Simulation summary

According to r2SCAN+rVV10, polar orthorhombic (Pca21) Hf0.5Zr0.5O2 with Si on 3.12% of the cation sites and uncompensated vacancies on 1.56% of the O sites (stress-free, one quasi-random Zr16Hf15SiO63 cell) has a ρ of 8.011 g/cm3 and an effective polar phonon wavenumber of 310 1/cm.
At the rev-vdW-DF2 level, solid Co(C8H12)(C7H7O) (C8H12 has SMILES CC1=C(C)C(C)=C1C, C7H7O has SMILES CC([O-])=C1C=CC=C1) (molecular crystal, space group P-1, Z = 2 in the primitive cell) shows a mass density of 1.405 g/cm3.
According to r2SCAN+rVV10, polar orthorhombic (Pca21) HfO2 ((001) film at 0% biaxial strain) has a ρ of 10.560 g/cm3 and an effective polar phonon wavenumber of 312 1/cm.
According to r2SCAN+rVV10, Sc-substituted wurtzite AlN (8.33% cation-site substitution) ((0001) film, -3% epitaxial strain, one Al44Sc4N48 SQS supercell) has a ρ of 3.449 g/cm3, an effective frequency of polar phonons polarized perpendicular to c of 702 1/cm and an effective polar phonon frequency along the c axis of 638 1/cm.
According to r2SCAN+rVV10, wurtzite Al0.75Sc0.25N alloyed with Mg and Ti at 8.33% and 8.33% of the cation sites, respectively (fully relaxed Al28Sc12Ti4Mg4N48 supercell, one special quasi-random structure) has a ρ of 3.385 g/cm3, an effective frequency of polar phonons polarized perpendicular to c of 609 1/cm and an effective polar phonon frequency along the c axis of 482 1/cm.
According to r2SCAN+rVV10, oxygen-deficient ferroelectric o-phase Hf0.5Zr0.5O2 (Pca2_1), uncompensated, O-site vacancy fraction 1.56% ((111) film, 0% epitaxial strain, one Hf16Zr16O63 SQS supercell) has a ρ of 8.259 g/cm3 and an effective polar phonon wavenumber of 312 1/cm.
At the DFT-PBEsol level, O atoms dispersed at random in the lattice interstices of cobalt disilicide (Fm-3m) (c = 5.8/100 per lattice site) (remark: not fully relaxed) shows a mass density of 4.99 g/cm3 and a relative volume difference from the pristine crystal with the same number of sites (uncertain by 0.5 percentage points or more) of 4.6 %.
According to r2SCAN+rVV10, P42/nmc tetragonal HfO2 containing 6.25% scandium and 6.25% niobium on the metal sites (fully relaxed Hf28Sc2Nb2O64 supercell, one special quasi-random structure) (remark: the tetragonal cell is distorted, and is tetragonal only on average) has a ρ of 9.892 g/cm3.
According to r2SCAN+rVV10, wurtzite GaN carrying Mg on the cation sublattice at 4.17% site occupancy and O on the anion sublattice at 4.17% site occupancy (fully relaxed Ga46Mg2N46O2 supercell, one special quasi-random structure) has a ρ of 5.990 g/cm3, an effective frequency of polar phonons polarized perpendicular to c of 550 1/cm and an effective polar phonon frequency along the c axis of 521 1/cm.
According to r2SCAN+rVV10, Gd-doped tetragonal (P42/nmc) ZrO2 with Gd on 6.25% of cation sites and compensating vacancies on 1.56% of O sites (polar-phase (001) in-plane lattice, ε∥ = +1%, this phase in its lowest-energy epitaxial orientation, single quasirandom Zr30Gd2O63 supercell) has a ρ of 6.060 g/cm3 and an effective polar phonon wavenumber of 175 1/cm.
According to DFT-PBEsol, randomly placed interstitial H atoms in CoSi (P213) (3.1 per 100 lattice sites) has a mass density of 6.80 g/cm3 and a relative volume difference from the pristine crystal with the same number of sites (uncertain by 0.5 percentage points or more) of 0.8 %.
According to r2SCAN+rVV10, Nd-doped tetragonal (P42/nmc) ZrO2 with Nd on 18.8% of cation sites and compensating vacancies on 4.69% of O sites (fully relaxed Zr26Nd6O61 supercell, one special quasi-random structure) (remark: the tetragonal cell is distorted, and is tetragonal only on average; nearer to cubic than to tetragonal) has a ρ of 6.259 g/cm3 and an effective polar phonon wavenumber of 245 1/cm.